When Ca₂CuSi in #225 is calculated with PET-OMAD-S (machine-learned potential), the E_f is -0.23 eV/atom.

When RuRhGa2 in P4/mmm is calculated with rSCAN (remark: doubtful: it includes the strain energy of another functional's geometry), the E_f is -0.62 eV/atom.

When Li₂RbPSe₂S₂ in #42 is calculated with BLYP (remark: doubtful: it includes the strain energy of another functional's geometry), the E_f is -0.92 eV/atom.

We ran RPA@r2SCAN on Ti₂TaMoC₄ in #10 (remark: doubtful: it includes the strain energy of another functional's geometry) and found that its E_f is -0.68 eV/atom.